Relaxed structures from a DFT study of CH3OH adsorbed on Ru(10-15) precovered with 0.6 cymene per nm²

They can include metastable forms and reference structures, such as a clean host or a free molecule. Learned potentials proposed many of the starting structures, and made any amorphous part.

A slab (C11H18ORu100), relaxed in rev-vdW-DF2 with the first 50 atoms held:
130
Lattice="14.2115 0 0 -6.4626 11.9131 0 0 0 25" pbc="T T F"
Ru 7.378 0.919 6
Ru 6.086 3.301 6
Ru 4.793 5.684 6
Ru 3.501 8.067 6
Ru 2.208 10.449 6
Ru 0.273 0.148 6.134
Ru -1.02 2.53 6.134
Ru -2.312 4.913 6.134
Ru -3.605 7.296 6.134
Ru -4.897 9.678 6.134
Ru 4.793 1.058 6.803
Ru 3.501 3.441 6.803
Ru 2.208 5.824 6.803
Ru 0.916 8.206 6.803
Ru -0.377 10.589 6.803
Ru 11.899 0.287 6.937
Ru 10.607 2.67 6.937
Ru 9.314 5.053 6.937
Ru 8.022 7.435 6.937
Ru 6.729 9.818 6.937
Ru 2.208 1.198 7.607
Ru 0.916 3.581 7.607
Ru -0.377 5.963 7.607
Ru -1.669 8.346 7.607
Ru -2.962 10.729 7.607
Ru 9.314 0.427 7.741
Ru 8.022 2.81 7.741
Ru 6.729 5.192 7.741
Ru 5.437 7.575 7.741
Ru 4.144 9.957 7.741
Ru -0.377 1.338 8.411
Ru -1.669 3.72 8.411
Ru -2.962 6.103 8.411
Ru -4.254 8.485 8.411
Ru -5.547 10.868 8.411
Ru 6.729 0.567 8.544
Ru 5.437 2.949 8.544
Ru 4.144 5.332 8.544
Ru 2.852 7.714 8.544
Ru 1.559 10.097 8.544
Ru 11.25 1.477 9.214
Ru 9.957 3.86 9.214
Ru 8.665 6.242 9.214
Ru 7.372 8.625 9.214
Ru 6.08 11.008 9.214
Ru 4.144 0.706 9.348
Ru 2.852 3.089 9.348
Ru 1.559 5.471 9.348
Ru 0.267 7.854 9.348
Ru -1.026 10.237 9.348
Ru 8.671 1.618 10.012
Ru 7.376 4 10.011
Ru 6.087 6.389 10.007
Ru 4.799 8.773 10.013
Ru 3.509 11.154 10.011
Ru 1.572 0.852 10.108
Ru 0.274 3.235 10.121
Ru -1.014 5.611 10.12
Ru -2.31 7.997 10.12
Ru -3.599 10.375 10.119
Ru 6.072 1.751 10.807
Ru 4.784 4.138 10.796
Ru 3.496 6.522 10.794
Ru 2.199 8.906 10.794
Ru 0.909 11.292 10.795
Ru 13.171 0.973 10.935
Ru 7.995 10.511 10.929
Ru 11.873 3.367 10.957
Ru 10.598 5.75 10.957
Ru 9.298 8.115 10.951
Ru 3.482 1.887 11.646
Ru 0.898 6.652 11.643
Ru -0.404 9.034 11.649
Ru -1.696 11.426 11.649
Ru 10.591 1.117 11.738
Ru 9.292 3.489 11.712
Ru 2.179 4.267 11.65
Ru 7.993 5.892 11.71
Ru 6.71 8.262 11.74
Ru 5.413 10.645 11.755
Ru 0.883 2.01 12.333
Ru -0.403 4.379 12.329
Ru -1.663 6.807 12.316
Ru -3.014 9.19 12.331
Ru -4.307 11.546 12.322
Ru 7.958 1.239 12.475
Ru 6.668 3.611 12.477
Ru 5.381 6.011 12.466
Ru 4.092 8.391 12.472
Ru 2.8 10.777 12.47
Ru 12.618 2.171 13.085
Ru 8.697 9.387 13.082
Ru 7.419 11.73 13.089
Ru 4.178 3.848 13.231
Ru 11.283 4.565 13.165
Ru 2.897 6.205 13.232
Ru 10.006 6.979 13.162
Ru 1.614 8.589 13.233
Ru 0.331 10.941 13.23
Ru 5.49 1.432 13.284
H 3.27 0.9 14.496
H -0.609 7.213 14.486
H 7.683 3.77 14.713
H 0.182 4.873 14.942
O 4.126 0.935 14.998
H 7.077 5.415 15.098
H -2.198 10.754 15.089
C 10.332 4.295 15.171
C 9.229 5.205 15.18
C -3.395 7.098 15.242
H 10.124 3.236 15.344
C 7.846 4.67 15.343
C -2.54 4.788 15.347
C -2.285 6.182 15.31
C 9.465 6.602 15.263
C -0.876 6.727 15.463
H -3.224 8.142 15.499
H 8.64 7.257 15.553
H -1.754 4.102 15.659
C 0.181 5.657 15.72
H 1.183 6.117 15.708
C -2.18 11.63 15.761
H -1.406 8.707 16.273
H -1.209 11.698 16.264
H 7.699 4.34 16.387
C -0.781 7.839 16.52
H -2.987 11.556 16.505
H 0.259 8.192 16.584
H 0.039 5.174 16.702
H -1.081 7.464 17.512

A slab (C11H18ORu100), relaxed in rev-vdW-DF2 with the first 50 atoms held:
130
Lattice="14.2115 0 0 -6.4626 11.9131 0 0 0 25" pbc="T T F"
Ru 7.378 0.919 6
Ru 6.086 3.301 6
Ru 4.793 5.684 6
Ru 3.501 8.067 6
Ru 2.208 10.449 6
Ru 0.273 0.148 6.134
Ru -1.02 2.53 6.134
Ru -2.312 4.913 6.134
Ru -3.605 7.296 6.134
Ru -4.897 9.678 6.134
Ru 4.793 1.058 6.803
Ru 3.501 3.441 6.803
Ru 2.208 5.824 6.803
Ru 0.916 8.206 6.803
Ru -0.377 10.589 6.803
Ru 11.899 0.287 6.937
Ru 10.607 2.67 6.937
Ru 9.314 5.053 6.937
Ru 8.022 7.435 6.937
Ru 6.729 9.818 6.937
Ru 2.208 1.198 7.607
Ru 0.916 3.581 7.607
Ru -0.377 5.963 7.607
Ru -1.669 8.346 7.607
Ru -2.962 10.729 7.607
Ru 9.314 0.427 7.741
Ru 8.022 2.81 7.741
Ru 6.729 5.192 7.741
Ru 5.437 7.575 7.741
Ru 4.144 9.957 7.741
Ru -0.377 1.338 8.411
Ru -1.669 3.72 8.411
Ru -2.962 6.103 8.411
Ru -4.254 8.485 8.411
Ru -5.547 10.868 8.411
Ru 6.729 0.567 8.544
Ru 5.437 2.949 8.544
Ru 4.144 5.332 8.544
Ru 2.852 7.714 8.544
Ru 1.559 10.097 8.544
Ru 11.25 1.477 9.214
Ru 9.957 3.86 9.214
Ru 8.665 6.242 9.214
Ru 7.372 8.625 9.214
Ru 6.08 11.008 9.214
Ru 4.144 0.706 9.348
Ru 2.852 3.089 9.348
Ru 1.559 5.471 9.348
Ru 0.267 7.854 9.348
Ru -1.026 10.237 9.348
Ru 8.669 1.623 10.01
Ru 7.381 4.001 10.011
Ru 6.084 6.389 10.014
Ru 4.796 8.766 10.012
Ru 3.497 11.15 10.004
Ru 1.571 0.848 10.124
Ru 0.276 3.232 10.122
Ru -1.015 5.617 10.125
Ru -2.308 7.998 10.113
Ru -3.599 10.38 10.122
Ru 6.084 1.758 10.796
Ru 4.786 4.142 10.796
Ru 3.495 6.527 10.796
Ru 2.201 8.908 10.797
Ru 0.911 11.287 10.797
Ru 13.184 0.984 10.928
Ru 11.887 3.356 10.946
Ru 9.303 8.118 10.949
Ru 10.583 5.757 10.96
Ru 8.004 10.523 10.954
Ru 3.478 1.889 11.648
Ru 2.185 4.273 11.649
Ru 0.892 6.653 11.647
Ru -1.691 11.417 11.647
Ru 10.572 1.123 11.714
Ru 9.296 3.499 11.731
Ru 7.994 5.877 11.715
Ru 6.709 8.268 11.732
Ru -0.4 9.033 11.654
Ru 5.408 10.635 11.716
Ru 0.913 2.04 12.319
Ru -0.409 4.44 12.326
Ru -1.724 6.791 12.34
Ru -2.994 9.157 12.332
Ru -4.256 11.545 12.322
Ru 7.969 1.242 12.473
Ru 6.675 3.625 12.476
Ru 5.386 6.007 12.481
Ru 4.093 8.388 12.475
Ru 2.792 10.771 12.472
Ru 12.591 2.208 13.143
Ru 11.298 4.597 13.094
Ru 9.991 6.963 13.131
Ru 8.735 9.364 13.088
Ru 5.483 1.434 13.234
Ru 4.197 3.817 13.238
Ru 2.9 6.197 13.236
Ru 1.611 8.58 13.236
Ru 0.315 10.967 13.237
Ru 7.415 11.73 13.162
H 7.712 6.614 14.251
H 5.018 10.939 14.745
O 8.533 6.666 14.819
C 5.725 11.769 14.833
C 11.636 1.198 14.902
H 10.548 1.307 14.933
C -0.338 2.05 15.132
H 8.544 4.585 15.124
H -4.845 9.896 15.055
C 0.203 0.69 15.172
C 12.477 2.29 15.299
H 0.358 2.877 15.296
C 7.056 11.488 15.278
H 1.254 0.579 15.445
H 10.984 3.856 15.365
H 6.834 9.381 15.41
C 8.557 5.522 15.705
H -1.557 4.389 15.781
C 11.932 3.565 15.873
C 8.843 9.834 16.045
C 7.357 10.176 15.977
H 9.48 5.598 16.291
H 7.683 5.563 16.372
H 8.994 8.817 16.43
H -4.818 10.539 16.689
H 11.679 3.446 16.942
C 6.76 10.211 17.396
H 5.677 10.399 17.367
H 6.929 9.252 17.908
H 7.232 11.007 17.994

A slab (C11H18ORu100), relaxed in rev-vdW-DF2 with the first 50 atoms held:
130
Lattice="14.2115 0 0 -6.4626 11.9131 0 0 0 25" pbc="T T F"
Ru 7.378 0.919 6
Ru 6.086 3.301 6
Ru 4.793 5.684 6
Ru 3.501 8.067 6
Ru 2.208 10.449 6
Ru 0.273 0.148 6.134
Ru -1.02 2.53 6.134
Ru -2.312 4.913 6.134
Ru -3.605 7.296 6.134
Ru -4.897 9.678 6.134
Ru 4.793 1.058 6.803
Ru 3.501 3.441 6.803
Ru 2.208 5.824 6.803
Ru 0.916 8.206 6.803
Ru -0.377 10.589 6.803
Ru 11.899 0.287 6.937
Ru 10.607 2.67 6.937
Ru 9.314 5.053 6.937
Ru 8.022 7.435 6.937
Ru 6.729 9.818 6.937
Ru 2.208 1.198 7.607
Ru 0.916 3.581 7.607
Ru -0.377 5.963 7.607
Ru -1.669 8.346 7.607
Ru -2.962 10.729 7.607
Ru 9.314 0.427 7.741
Ru 8.022 2.81 7.741
Ru 6.729 5.192 7.741
Ru 5.437 7.575 7.741
Ru 4.144 9.957 7.741
Ru -0.377 1.338 8.411
Ru -1.669 3.72 8.411
Ru -2.962 6.103 8.411
Ru -4.254 8.485 8.411
Ru -5.547 10.868 8.411
Ru 6.729 0.567 8.544
Ru 5.437 2.949 8.544
Ru 4.144 5.332 8.544
Ru 2.852 7.714 8.544
Ru 1.559 10.097 8.544
Ru 11.25 1.477 9.214
Ru 9.957 3.86 9.214
Ru 8.665 6.242 9.214
Ru 7.372 8.625 9.214
Ru 6.08 11.008 9.214
Ru 4.144 0.706 9.348
Ru 2.852 3.089 9.348
Ru 1.559 5.471 9.348
Ru 0.267 7.854 9.348
Ru -1.026 10.237 9.348
Ru 8.672 1.623 10.012
Ru 7.38 3.999 10.011
Ru 6.084 6.386 10.013
Ru 4.793 8.766 10.008
Ru 3.5 11.151 10.006
Ru 1.568 0.849 10.123
Ru 0.279 3.23 10.121
Ru -1.014 5.619 10.122
Ru -2.309 8 10.112
Ru -3.599 10.38 10.127
Ru 6.083 1.756 10.797
Ru 4.788 4.141 10.798
Ru 3.495 6.526 10.796
Ru 2.204 8.909 10.798
Ru 0.911 11.287 10.798
Ru 13.188 0.995 10.933
Ru 11.884 3.348 10.947
Ru 10.58 5.755 10.947
Ru 8.005 10.514 10.945
Ru 9.304 8.121 10.954
Ru 3.475 1.884 11.649
Ru 2.184 4.277 11.65
Ru 0.896 6.657 11.646
Ru -1.693 11.418 11.65
Ru 10.575 1.123 11.718
Ru 9.297 3.499 11.73
Ru 7.994 5.878 11.713
Ru 6.706 8.263 11.714
Ru -0.401 9.036 11.654
Ru 5.409 10.629 11.712
Ru 0.937 2.054 12.334
Ru -0.423 4.44 12.318
Ru -1.721 6.792 12.333
Ru -3.008 9.151 12.342
Ru -4.277 11.525 12.331
Ru 7.971 1.242 12.475
Ru 6.675 3.627 12.478
Ru 5.388 6.004 12.481
Ru 4.094 8.392 12.475
Ru 2.799 10.771 12.475
Ru 11.309 4.607 13.078
Ru 9.997 6.947 13.132
Ru 8.717 9.35 13.114
Ru 7.409 11.732 13.125
Ru 5.483 1.434 13.234
Ru 12.596 2.238 13.174
Ru 4.197 3.816 13.238
Ru 2.903 6.199 13.236
Ru 1.613 8.582 13.237
Ru 0.316 10.969 13.236
H 7.93 6.031 14.327
H 7.333 8.705 14.441
H 4.555 11.911 14.84
O 8.735 6.272 14.866
C 11.987 0.491 14.955
C 0.208 1.758 14.992
H 1.185 2.262 14.979
H 9.297 4.25 15.006
C 0.197 0.325 15.172
C 12 1.891 15.235
C 6.68 11.557 15.163
C -0.949 2.572 15.255
H 0.06 4.484 15.313
H 5.51 9.798 15.33
H 11.075 2.396 15.524
C 7.55 9.17 15.451
H 8.573 9.592 15.522
H -5.347 11.752 15.506
H -1.681 4.573 15.653
C 9.111 5.124 15.658
C -0.777 3.961 15.804
C 6.451 10.184 15.767
H 7.529 8.302 16.127
H 10.024 5.399 16.201
H 8.304 4.89 16.369
H -0.564 3.919 16.888
C 6.253 10.325 17.287
H 5.448 11.039 17.513
H 5.988 9.355 17.734
H 7.175 10.687 17.769

A slab (C11H18ORu100), relaxed in rev-vdW-DF2 with the first 50 atoms held:
130
Lattice="14.2115 0 0 -6.4626 11.9131 0 0 0 25" pbc="T T F"
Ru 7.378 0.919 6
Ru 6.086 3.301 6
Ru 4.793 5.684 6
Ru 3.501 8.067 6
Ru 2.208 10.449 6
Ru 0.273 0.148 6.134
Ru -1.02 2.53 6.134
Ru -2.312 4.913 6.134
Ru -3.605 7.296 6.134
Ru -4.897 9.678 6.134
Ru 4.793 1.058 6.803
Ru 3.501 3.441 6.803
Ru 2.208 5.824 6.803
Ru 0.916 8.206 6.803
Ru -0.377 10.589 6.803
Ru 11.899 0.287 6.937
Ru 10.607 2.67 6.937
Ru 9.314 5.053 6.937
Ru 8.022 7.435 6.937
Ru 6.729 9.818 6.937
Ru 2.208 1.198 7.607
Ru 0.916 3.581 7.607
Ru -0.377 5.963 7.607
Ru -1.669 8.346 7.607
Ru -2.962 10.729 7.607
Ru 9.314 0.427 7.741
Ru 8.022 2.81 7.741
Ru 6.729 5.192 7.741
Ru 5.437 7.575 7.741
Ru 4.144 9.957 7.741
Ru -0.377 1.338 8.411
Ru -1.669 3.72 8.411
Ru -2.962 6.103 8.411
Ru -4.254 8.485 8.411
Ru -5.547 10.868 8.411
Ru 6.729 0.567 8.544
Ru 5.437 2.949 8.544
Ru 4.144 5.332 8.544
Ru 2.852 7.714 8.544
Ru 1.559 10.097 8.544
Ru 11.25 1.477 9.214
Ru 9.957 3.86 9.214
Ru 8.665 6.242 9.214
Ru 7.372 8.625 9.214
Ru 6.08 11.008 9.214
Ru 4.144 0.706 9.348
Ru 2.852 3.089 9.348
Ru 1.559 5.471 9.348
Ru 0.267 7.854 9.348
Ru -1.026 10.237 9.348
Ru 8.672 1.618 10.015
Ru 7.371 4 10.008
Ru 6.085 6.391 10.009
Ru 4.798 8.772 10.014
Ru 3.507 11.154 10.012
Ru 1.57 0.853 10.111
Ru 0.275 3.234 10.122
Ru -1.015 5.612 10.125
Ru -2.311 7.995 10.121
Ru -3.597 10.377 10.119
Ru 6.072 1.753 10.804
Ru 4.787 4.138 10.796
Ru 3.497 6.523 10.795
Ru 2.201 8.907 10.795
Ru 0.909 11.292 10.796
Ru 13.176 0.975 10.94
Ru 10.597 5.747 10.929
Ru 9.3 8.118 10.949
Ru 7.998 10.51 10.938
Ru 11.881 3.372 10.956
Ru 3.482 1.885 11.646
Ru 2.182 4.268 11.647
Ru 0.891 6.652 11.647
Ru -0.405 9.034 11.65
Ru -1.695 11.427 11.646
Ru 10.591 1.117 11.732
Ru 9.282 3.485 11.713
Ru 7.988 5.893 11.712
Ru 6.709 8.265 11.737
Ru 5.409 10.647 11.754
Ru 0.888 2.009 12.331
Ru -0.386 4.396 12.327
Ru -1.675 6.803 12.321
Ru -2.999 9.2 12.326
Ru -4.307 11.55 12.324
Ru 7.955 1.24 12.476
Ru 6.66 3.611 12.474
Ru 5.385 6.005 12.469
Ru 4.09 8.389 12.474
Ru 2.801 10.775 12.471
Ru 12.614 2.188 13.095
Ru 8.701 9.385 13.087
Ru 7.42 11.724 13.087
Ru 4.184 3.847 13.234
Ru 11.288 4.578 13.16
Ru 2.894 6.202 13.232
Ru 10.002 6.974 13.151
Ru 1.606 8.582 13.234
Ru 0.331 10.943 13.231
Ru 5.494 1.437 13.285
H 3.286 0.835 14.484
H 8.842 3.783 14.688
C 9.554 4.607 14.8
C 9.01 5.95 14.883
H 7.923 6.065 14.904
O 4.134 0.916 14.995
H -1.038 2.713 15.062
H -2.086 10.746 15.134
C -2.429 5.417 15.192
C -2.962 6.781 15.156
C 10.875 4.308 15.263
C 9.851 7.03 15.308
H -2.261 7.601 15.341
H 10.618 2.204 15.352
H -1.385 5.295 15.487
H 8.308 8.536 15.499
H -4.231 9.136 15.778
C -2.126 11.637 15.784
C 11.142 2.979 15.944
C 9.301 8.283 15.925
C 12.621 2.611 16.034
H -1.17 11.764 16.305
H 12.752 1.58 16.387
H -2.942 11.539 16.517
H -1.045 3.282 16.719
H 9.15 8.152 17.012
H 9.439 3.202 17.303
C 10.518 2.999 17.352
H 10.664 2.029 17.851
H 10.987 3.78 17.972

A slab (C10H14Ru100), relaxed in rev-vdW-DF2 with the first 50 atoms held:
124
Lattice="14.2115 0 0 -6.4626 11.9131 0 0 0 25" pbc="T T F"
Ru 7.378 0.919 6
Ru 6.086 3.301 6
Ru 4.793 5.684 6
Ru 3.501 8.067 6
Ru 2.208 10.449 6
Ru 0.273 0.148 6.134
Ru -1.02 2.53 6.134
Ru -2.312 4.913 6.134
Ru -3.605 7.296 6.134
Ru -4.897 9.678 6.134
Ru 4.793 1.058 6.803
Ru 3.501 3.441 6.803
Ru 2.208 5.824 6.803
Ru 0.916 8.206 6.803
Ru -0.377 10.589 6.803
Ru 11.899 0.287 6.937
Ru 10.607 2.67 6.937
Ru 9.314 5.053 6.937
Ru 8.022 7.435 6.937
Ru 6.729 9.818 6.937
Ru 2.208 1.198 7.607
Ru 0.916 3.581 7.607
Ru -0.377 5.963 7.607
Ru -1.669 8.346 7.607
Ru -2.962 10.729 7.607
Ru 9.314 0.427 7.741
Ru 8.022 2.81 7.741
Ru 6.729 5.192 7.741
Ru 5.437 7.575 7.741
Ru 4.144 9.957 7.741
Ru -0.377 1.338 8.411
Ru -1.669 3.72 8.411
Ru -2.962 6.103 8.411
Ru -4.254 8.485 8.411
Ru -5.547 10.868 8.411
Ru 6.729 0.567 8.544
Ru 5.437 2.949 8.544
Ru 4.144 5.332 8.544
Ru 2.852 7.714 8.544
Ru 1.559 10.097 8.544
Ru 11.25 1.477 9.214
Ru 9.957 3.86 9.214
Ru 8.665 6.242 9.214
Ru 7.372 8.625 9.214
Ru 6.08 11.008 9.214
Ru 4.144 0.706 9.348
Ru 2.852 3.089 9.348
Ru 1.559 5.471 9.348
Ru 0.267 7.854 9.348
Ru -1.026 10.237 9.348
Ru 8.669 1.625 10.011
Ru 7.382 4.006 10.013
Ru 6.09 6.388 10.013
Ru 4.796 8.767 10.012
Ru 3.495 11.149 10.004
Ru 1.57 0.847 10.125
Ru 0.275 3.231 10.122
Ru -1.013 5.614 10.121
Ru -2.306 8 10.112
Ru -3.601 10.382 10.121
Ru 6.082 1.758 10.797
Ru 4.786 4.141 10.796
Ru 3.495 6.526 10.797
Ru 2.201 8.907 10.796
Ru 0.91 11.287 10.797
Ru 13.183 0.983 10.928
Ru 11.886 3.356 10.948
Ru 10.584 5.745 10.944
Ru 9.299 8.121 10.939
Ru 8.005 10.52 10.955
Ru 3.476 1.886 11.647
Ru 2.183 4.272 11.649
Ru 0.89 6.654 11.648
Ru -1.691 11.415 11.647
Ru 10.571 1.124 11.713
Ru 9.295 3.5 11.736
Ru 7.996 5.883 11.75
Ru 6.708 8.266 11.733
Ru -0.4 9.034 11.651
Ru 5.408 10.635 11.713
Ru 0.912 2.039 12.321
Ru -0.412 4.434 12.326
Ru -1.712 6.791 12.329
Ru -2.993 9.162 12.325
Ru -4.264 11.543 12.326
Ru 7.968 1.24 12.472
Ru 6.676 3.623 12.474
Ru 5.383 6.008 12.474
Ru 4.09 8.388 12.473
Ru 2.79 10.77 12.471
Ru 12.585 2.207 13.146
Ru 11.287 4.615 13.091
Ru 10.002 6.962 13.087
Ru 8.735 9.336 13.095
Ru 5.48 1.435 13.234
Ru 4.192 3.815 13.236
Ru 2.898 6.195 13.235
Ru 1.611 8.58 13.237
Ru 0.315 10.968 13.238
Ru 7.412 11.728 13.159
H 4.949 10.979 14.707
C 5.674 11.793 14.818
C 11.613 1.23 14.904
H 10.529 1.362 14.938
H -4.935 9.87 15.036
C -0.341 2.023 15.144
C 0.17 0.652 15.186
C 12.48 2.3 15.305
H 0.375 2.835 15.309
H 6.705 9.372 15.348
C 6.994 11.471 15.264
H 10.996 3.878 15.429
H 1.213 0.515 15.48
H -1.525 4.401 15.771
C 11.963 3.581 15.893
C 7.249 10.135 15.937
C 8.722 9.743 16.007
H 8.841 8.7 16.331
H -4.928 10.385 16.706
H 11.757 3.465 16.972
H 5.568 10.378 17.32
C 6.644 10.157 17.353
H 6.78 9.182 17.844
H 7.135 10.926 17.971
